First-principles data

C16H4AgCl4N8 (I41/a) was studied in r2SCAN+rVV10, where its nearest neighbours (C–H) equals 1.08 Å, its nearest neighbours (C–N) equals 1.17 Å, its nearest neighbours (C–C) equals 1.36 Å, its nearest neighbours (C–Cl) equals 1.71 Å and its nearest neighbours (Ag–N) equals 2.24 Å. Within r2SCAN+rVV10, Cs2GeTe4 (Pnma) is found to have an elastic constant (C44) of 8.0 GPa, an elastic constant (C55) of 9.5 GPa and an elastic constant (C66) of 11.2 GPa. monoclinic C8H20Cl4MoO2 (P21/c) was studied in r2SCAN+rVV10 shifted to the HSE06 gap, where its refractive index at long wavelengths equals 1.73, its electronic permittivity equals 3.01, its refractive index at 589 nm equals 1.76, its birefringence at long wavelengths equals 0.019, its birefringence at 589 nm equals 0.045 and its onset of direct absorption at 1 per μm equals 1.85 eV. Within r2SCAN meta-GGA, orthorhombic MnCu6Zn5 (Immm) is found to have a formation energy of -0.09 eV/atom. Within r2SCAN meta-GGA, trigonal Y9In3C2 (P-3m1) (remark: metallic, and in good metals electrons carry most of the heat) is found to have a bulk over shear modulus of 1.28, a longitudinal sound speed of 4.98 km/s, a transverse sound speed of 3.08 km/s, a mean sound speed of 3.40 km/s, a Debye temperature of 344 K and a minimum lattice thermal conductivity of 0.72 W/(m K). Within r2SCAN+rVV10, triclinic Li2HgPdBr6 (P1) is found to have a volume of 26.1 Å³/atom. orthorhombic RhGe was studied in r2SCAN meta-GGA, where its nearest neighbours (Rh–Ge) equals 2.47 Å. Within HSE06 hybrid DFT, orthorhombic Cs2HBO2 (Cmc21) is found to have a calculated band gap of 5.17 eV. Within r2SCAN+rVV10, CsTlHgTe2 (P2/c) is found to have a volume of 38.8 Å³/atom. orthorhombic Ca4GaSn3 (Pmm2) was studied in r2SCAN meta-GGA, where its electrons per atom (filled shells, Sn 5p) equals 3.6 and its band centre from the Fermi level (filled shells, Sn 5p) equals -2.19 eV. tetragonal Sr2MgPd4Si3 (P-4m2) was studied in r2SCAN meta-GGA, where its formation energy equals -0.73 eV/atom. cubic CoZn7 (Fm-3m) was studied in r2SCAN meta-GGA, where its reflectance (450 nm) equals 62 %, its reflectance (550 nm) equals 68 %, its reflectance (633 nm) equals 66 % and its reflectance (650 nm) equals 66 %.